At the r2SCANh level, InGa$_{15}$N$_{16}$ (P3m1) shows a magnetic moment of 0.0 Bohr magnetons per atom. According to r²SCAN, YTa$_3$O$_9$ (Pmc2$_1$) has a magnetic moment of 0.0 Bohr magnetons per atom. According to r2SCAN+rVV10, D022-scandium trialuminide (I4/mmm) has a magnetic moment of 0.0 Bohr magnetons per atom. At the r2SCAN+rVV10 level, tetragonal TaNi$_3$ shows a magnetic moment of 0.0 Bohr magnetons per atom. According to r2SCAN+rVV10, ScIn$_3$ (I4/mmm) has a magnetic moment of 0.0 Bohr magnetons per atom. At the r2SCAN+rVV10 level, Ba2AgO2Cl (R-3m) shows a magnetic moment of 0.0 Bohr magnetons per atom.